Task: estimate the r²SCAN+rVV10 result for the reaction O-SiHMe2* + H → O-SiMe2* + H2 (hydrogen abstraction by a radical; following O-H* + SiH2Me2 → O-SiHMe2* + H2; the grafted Si is bonded to one O of the surface) on α-cristobalite SiO2(101) with 4.9 single silanols per nm² (1.63 nm² cell).
Answer: slab HOMO energy vs. vacuum before reaction -7.60 eV, E_LUMO − E_vac of the slab before reaction -1.40 eV, highest occupied level of the slab relative to the vacuum level after the reaction and removal of any gaseous product -4.93 eV and slab ε_LUMO referenced to the vacuum level (after the step, any evolved gas removed) -2.45 eV

Task: estimate the r²SCAN+rVV10 result for the etch step (*Si)(*SiH)2SiF + F2(g) → (*SiH)2SiF2 + *SiF (F2 breaking the Si-Si back bond) on slab of Si(110) whose top-layer atoms are each capped with one H (1.25 nm² surface cell) (remark: its k-points omit Γ, so the gap may be too wide).
Answer: slab HOMO energy vs. vacuum before the reaction step -5.45 eV, vacuum-aligned LUMO level of the starting slab -3.37 eV, highest occupied energy level of the slab relative to vacuum after the reaction step and removal of any gaseous product -5.76 eV and position of the slab's lowest empty electronic level after the step and loss of any gaseous product (vacuum level set to zero) -3.68 eV